Computed values

DFT-r2SCAN run on tetragonal CuAg₅ (P4/mmm, tetragonal) finished: V/N = 16.3 Å3/atom